Calculated properties

transition-state theory on rev-vdW-DF2//r²SCAN+rVV10 (no better than guessing on published processes) predicts that the initial uptake of tricarbonyl(2,3-dimethylbutadiene)ruthenium with no inhibitor on Si(110), with one H on each top Si atom versus methylated amorphous SiO2 (a model of SiOCH), with 2.8 Si-CH3 and 1.4 OH per nm² (precursor at 10 Pa) (remark: this method missed its lab check on sticking probabilities; first steps on ideal surfaces, not a film's selectivity; one patch of a glass that a learned potential made; the limits are for a further step that takes 1 s or no time; the slab may have a lower form; this approach missed its lab check on selectivity; uptake on SiOCH may be too low) has a lower bound of log₁₀(rA/rB) with A = H-terminated Si(110) and B = SiOCH at 150 °C of -4.9, a lower bound of log₁₀(rA/rB) with A = H-terminated Si(110) and B = SiOCH at 250 °C of -3.8, a lower bound of log₁₀(rA/rB) with A = H-terminated Si(110) and B = SiOCH at 350 °C of -2.8, an upper limit of log10 of the uptake rate on H-terminated Si(110) over that on SiOCH at 150 °C of -2.9, an upper limit of log10 of the uptake rate on H-terminated Si(110) over that on SiOCH at 250 °C of 0.2 and an upper limit of log10 of the uptake rate on H-terminated Si(110) over that on SiOCH at 350 °C of 0.9.